First-principles data

| compound | symmetry | case | method | result |
|---|---|---|---|---|
| bixbyite diindium trioxide | Ia-3 | Ag replacing In, In site surrounded by 6 O atoms averaging 2.18 Å away, m_tot(q = +2) = 0 μB, m_tot(q = +1) = 1 μB | r2SCAN | configuration coordinate displacement ΔQ for the +2/+1 transition 1.77 amu^½ Å; largest single-atom relaxation between charge states +2 and +1 0.20 angstrom |
| elemental silicon | - | pair made of Au on a lattice site and Se on a lattice site, spin magnetic moments of 1 and 0 μB in charge states 0 and -1, respectively | HISS | configuration coordinate displacement ΔQ for the 0/-1 transition 2.19 amu^½ Å; largest single-atom relaxation between charge states 0 and -1 0.11 angstrom |